We ran r2SCAN+SOC on LaSi3 in Pmmn and found that its calculated electronic band gap is 0.00 eV. When BaSb2As2O11 in R-3m is calculated with r2SCAN+D3(BJ), the lowest zone-center optical phonon frequency (negative if imaginary) is -190.6 cm⁻¹, the mean electronic dielectric constant ε∞ is 3.223 and the direction-averaged n(0) is 1.795. We ran PBEsol on NbPd2 in Immm (remark: without LO-TO splitting) and found that its highest optical phonon frequency at Γ is 200 cm⁻¹. When Ca4PbSnTe6 in C2/m is calculated with PBEsol, the static dielectric constant κ is 29.1. When CHf2S MAX phase in P6_3/mmc is calculated with r2SCAN, the enthalpy of formation is -1.53 eV per atom. When Ti4InAlC2 in P-6m2 is calculated with r2SCAN, the enthalpy of formation is -0.83 eV per atom. When Pb3Se4Sn in R-3m (-1% biaxial strain in the (0001) plane) is calculated with GFN1-xTB (tight binding), the energy relative to the unstrained structure is 1.334 meV per atom and the mean in-plane stress σ∥ (positive = tensile) is -0.872 GPa. When As2BrClSr4 in P2/m is calculated with r2SCAN, the static dielectric constant κ is 12.8. When CaMg3Te4 in P-43m is calculated with PET-OMat-S (machine-learned potential), the transverse sound velocity vt of the polycrystalline aggregate is 1.486 km s⁻¹ and the elastic Debye temperature θD is 150.0 K. When Cl4GaSeTa in C2 is calculated with r2SCAN+rVV10, the reciprocal of the direction-averaged inverse hole effective mass is 0.521 m_0. We ran PET-OMat-S+D3(BJ) (machine-learned potential) on AlBiIn3P3 in Cm and found that its atomic volume is 26.6 Å^3/atom. When FeNbTi2V2 in C2/m (-1.5% biaxial strain in the (100) plane) is calculated with r2SCAN, the energy relative to the unstrained structure is 5.818 meV per atom and the mean in-plane stress σ∥ (positive = tensile) is -4.094 GPa.